Computed values

1. Zr3S3Se2Te (Cm), sheet, 2 layers: HSEsol calculated electronic band gap 0.5 eV
2. GaAl₂N₃ (010) (Cc, No. 9), film thickness 9.4 Å: GGA-PBEsol ionization potential (IP) 5.8 eV